Mg2ZrI6 (P-3m1) was studied in r2SCAN+rVV10, where its density equals 4.90 g/cc, its energy relative to competing phases equals 74 meV atom⁻¹ and its energy of cohesion equals 3.13 eV/atom. CrCaAs (P4/nmm, #129) was studied in r²SCAN, where its density equals 4.42 g/cc, its energy relative to competing phases equals 33 meV atom⁻¹, its energy of cohesion equals 3.65 eV/atom and its electronic density of states at the Fermi level N(EF) equals 0.08 per eV per atom.